First-principles data

Task: estimate the LAK on r2SCAN geometries result for an O atom (bonded to 1 In and 3 Zn; 3.06 Å from the defect) at interstitial H (charge -1; as a hydroxyl; nearest metals Zn at 2.1 Å, Ga at 2.3 Å, Ga at 2.5 Å, In at 2.9 Å and In at 3.2 Å) in a-InGaZnO4 cooled at a rate of 270 × 10¹² K/s (remark: such values missed their lab check; a learned potential made the glass; metals trap two of the electrons, and in HSE06 such forms are almost never as stable as charge +1; includes a lasting rearrangement of the glass).
Answer: quadrupole coupling C_Q of ¹⁷O 1.94 MHz